Calculated properties

aqueous conversion of [NbOCl2(OH)2(H2O)]⁻ (distorted octahedral, singlet) to [NbOCl2(OH)2]⁻ (square pyramidal, singlet), balanced with H2O(l) | PBE0-D3(BJ)/SMD//B3LYP-D4 with no outer waters (remark: not checked against measurements) | standard Gibbs energy change at 25 °C 2.2 kJ mol⁻¹
anatase-phase TiO2, (001) epitaxy on SrRuO3, misfit fully accommodated elastically, film symmetry P41212 | PBEsol (remark: not checked against measurements) | lowest zone-centre optical mode frequency (24-atom cell, LO–TO splitting neglected) 58 1/cm | highest Γ-point optical phonon frequency (24-atom cell, without LO-TO splitting) 756 1/cm
indiffusion of atomic boron at the aluminum/scandium-terminated Al3Sc(111) surface, B areal density 1.1 nm⁻², from the energetically preferred site in the top 2.15 Å to that 2.15–4.3 Å below the surface | r2SCAN+rVV10 on rescaled rev-vdW-DF2 geometries (remark: not checked against measurements; a host atom moved far off its site) | zero-point-exclusive overall barrier height 2.14 eV
amorphous InGaZnO4 cooled from the melt at 270 K/ps, Zn atom (neighbours O at 1.98, 2.03, 2.07, 2.16 and 2.45 Å; nearest metal Ga at 2.91 Å; 2.51 Å from the defect) at interstitial H (charge +1; as a hydroxyl; nearest metals In at 2.5 Å, Zn at 2.5 Å, Zn at 2.7 Å, Zn at 2.7 Å and In at 2.7 Å) | r2SCAN (remark: not checked against measurements; a learned potential made the glass; without the cell's charged background, about 0.2 eV higher per unit of positive charge; with the core hole its sign may differ) | initial-state chemical shift of the Zn 1s binding energy from its mean in the defect-free film 0.67 eV | initial-state contribution to the Zn 1s binding energy shift, referenced to the same atom with no defect present 0.33 eV